(110) rutile-type RhO2 surface by RPBE -> RPBE-calculated adsorption energy E_ads for OOH 3.76 eV
(001) monoclinic Co3NaO6 surface (C2/m) by RPBE (remark: relaxed again to a volume 8% larger than its try's) -> RPBE-calculated adsorption energy E_ads for OOH 3.89 eV
orthorhombic Cu7Pt2 (Fmmm) by RPBE -> RPBE-calculated adsorption energy E_ads for OOH 3.63 eV
(010) orthorhombic WCrO4 surface (Cmmm) by RPBE -> RPBE-calculated adsorption energy E_ads for OOH 2.97 eV, ΔE_OH* − ΔE_OOH* calculated with RPBE -2.985 eV
Cu3O2F2 (P21/c), (110) surface by RPBE (remark: relaxed again to a volume 11% larger than its try's) -> RPBE-calculated adsorption energy E_ads for OOH 3.80 eV
(110) tetragonal CuAg4F5 surface (I4/m) by RPBE (remark: relaxed again into space group C2/m, with a volume 14% larger than its try's) -> RPBE-calculated adsorption energy E_ads for OOH 4.19 eV